Calculated properties

Q: What does r2SCAN on HSE06 geometries give for a F–Ge defect pair (F$_\text{O}$–Ge$_\text{Y}$) in C-type Y$_{2}$O$_{3}$ (charge -1, spin 1/2, on the Y site with 6 O at a mean 2.28 Å, about C1 symmetry, nucleus: Y with 6 O at 2.28 to 2.32 Å, 3.29 Å from the atom with the most spin) (remark: the isotropic part lacks core polarization)?
A: The ⁸⁹Y Fermi contact coupling a$_{iso}$ is 1.89 MHz and the ⁸⁹Y dipolar hyperfine coupling constant T (A∥ = A$_{iso}$ + 2T) is -0.73 MHz.

Q: What does r2SCAN on HSE06 geometries give for an Y–vacancy defect pair (Y$_\text{Al}$–V$_\text{O}$) in α-Al$_{2}$O$_{3}$ (charge -1, spin 1/2, about C1 symmetry, nucleus: Y with 7 O at 2.12 to 2.99 Å, part of the defect and with the most spin) (remark: hardly checked against measurements for such a metal; the orbital term is left out, and may be large; the isotropic part lacks core polarization)?
A: The ⁸⁹Y Fermi contact coupling a$_{iso}$ is -11.3 MHz and the ⁸⁹Y dipolar hyperfine coupling constant T (A∥ = A$_{iso}$ + 2T) is -8.11 MHz.